Calculated properties

Within DFT (PBEsol), GaP [P42/mnm] (remark: doubtful) is found to have a static permittivity of 11.9. When GaP (cubic, F-43m) is measured, the static permittivity is 11.11. MgHfIrGa [F-43m] was studied in revTPSS, where its density of states within about 0.2 eV of the Fermi level equals 0.410 states/eV per atom and its mean Fermi velocity equals 4.535 10⁵ m/s. Nb1 Ru3 Si4 [R3] (on the lattice of NbCo3Si4) was studied in DFT (PBEsol) (remark: without LO-TO splitting), where its top optical phonon equals 513 cm-1. CsScSe2 [R3m] was studied in DFT (PBEsol), where its bulk modulus equals 42 GPa. Within AM05, strontium tungstate [P2/c] is found to have a theoretical band gap of 3.27 eV. Within PET-MAD-S 1.6 (machine-learned potential), As2 Ga2 In5 P5 [R3m] (+0.75% biaxial strain in the (0001) plane) is found to have an energy relative to the unstrained cell of 1.156 meV/atom and a mean in-plane stress, positive in tension of 0.988 GPa. Nb1 Ti6 V2 Zn3 [Cmmm] was studied in AM05 (remark: doubtful: it includes the strain energy of another functional's geometry), where its energy of mixing from Ti2VZn and Ti2NbZn in the P4/mmm structure equals 8.822 meV/atom. Within r2SCAN+SOC, Lu3S2 [R-3m] is found to have an energy of formation of -1.71 eV/atom. BaLaAuGa [F-43m] was studied in hybrid DFT (HSE06) (remark: without LO-TO splitting), where its top optical phonon equals 113 cm-1. Within DFT (r2SCAN), Bi1 Cu3 S4 [I4̄2m] (remark: without LO-TO splitting) is found to have a top optical phonon of 296 cm-1. Within DFT (LDA), As1 Bi1 In2 [I4̄2d] is found to have a lowest optical phonon at the zone centre (negative if imaginary) of 32.48 cm⁻¹. GaTe [Fmm2] was studied in r2SCAN+D4 (remark: doubtful: it includes the strain energy of another functional's geometry), where its energy of formation equals -0.41 eV/atom. Measurements on GaTe (C2/m) find a formation enthalpy of -78.8 kJ/mol (298 K, calorimetry). Within DFT (r2SCAN), ordered Si₀.₅Ge₀.₅ [Imm2] (at 0.5 GPa) is found to have a lattice constant a of 3.911 Å, a lattice constant b of 6.762 Å, a lattice constant c of 6.770 Å, a density of 3.736 g/cm³, a mean distance to the nearest neighbour of 2.374 Å and a shortest distance from Si to its first shell of neighbours of 2.365 Å. Within MACE-MPA-0 (machine-learned potential), scandium arsenate [I4₁/a] is found to have a bulk modulus of 154 GPa. Within DFT (r2SCAN), Cs2 Sn1 Te4 Zn2 [C2/m] is found to have a theoretical smallest direct gap of 1.096 eV. Within PET-OMat-S (machine-learned potential), Cd2 Mn1 S3 [P6₃mc] (+2% biaxial strain in the (11-20) plane) (remark: not the ground state) is found to have a volume of 25.3 Å³/atom. InAl4P5 [I-4m2] was studied in DFT (PBEsol), where its energy of formation equals -0.50 eV/atom. Within r2SCAN+rVV10, Hf1 S1 Se3 Sn1 [P3m1] (at 1.5 GPa) (remark: without LO-TO splitting) is found to have a top optical phonon of 305 cm-1. Within r2SCAN+D3(BJ)-ATM, Br2 Cl4 Hf1 K2 [I4/m] (on the lattice of Rb2HfCl4Br2) is found to have a static permittivity of 7.0. Within DFT (r2SCAN), Bi1 In2 La1 Te4 [P2/m] (+2.4% biaxial strain in the (001) plane) is found to have a volume of 36.6 Å³/atom. Pb2Cd2S3Te [Cm] was studied in PET-MAD-S 1.6 (machine-learned potential), where its bulk modulus equals 43 GPa. TiSb2O6F2 [P-3] was studied in r2SCAN+D3(BJ), where its theoretical smallest direct gap equals 3.427 eV. Within SevenNet-l3i5 (machine-learned potential), Cu2 In1 Rh1 [P4/mmm] is found to have a volume of 14.9 Å³/atom. Within DFT (r2SCAN), L12 niobium trialuminide is found to have a bulk modulus of 134 GPa.